crystal	space group	method	remark	result
R-3m CuGaO2(01-12) on P4/nmm AgLaOS(001)	-	r²SCAN+rVV10 with HSE06 band edges	-	valence offset (film less substrate) -1.18 eV; conduction offset (film less substrate) -1.14 eV
InAl3P4	P-43m	r²SCAN+rVV10	-	density 3.07 g/cm³; energy above competing phases 11 meV/atom; cohesive energy 4.13 eV/atom
VFeSb(100) [F-43m] covered by TiN(100) [Fm-3m]	-	r²SCAN+rVV10	-	shortest distance across 1.87 Å; interface dipole -1.12 eV
Ge2Sb2Te5(0001) [P-3m1]/ZrO2(101) [P42/nmc]	-	r²SCAN+rVV10 with HSE06 band edges	-	valence offset (film less substrate) 3.55 eV; conduction offset (film less substrate) -1.81 eV
single-layer WSe2/Al(100) interface	-	r²SCAN+rVV10 with HSE06 band edges	this method failed a lab check: a barrier's change between two contacts, against spectra	electron barrier 0.849 eV; hole barrier 0.900 eV
KNiF3(100) [Pm-3m] covered by FeNi3(100) [Pm-3m]	-	r²SCAN+rVV10	this method failed a lab check: work of separation	work of separation 1.48 J/m²
YSi(111) [Cmcm] contact to Bi2O3(010) [P21/c]	-	r²SCAN+rVV10 with HSE06 band edges	this method failed a lab check: a barrier's change between two metals on one substrate	electron barrier 0.941 eV; hole barrier 2.12 eV
Mg(0001) [P63/mmc] contact to B6O(01-12) [R-3m], coincidence cell 2	-	r²SCAN+rVV10 with HSE06 band edges	this method failed a lab check: a barrier's change between two metals on one substrate	electron barrier 0.973 eV; hole barrier 1.83 eV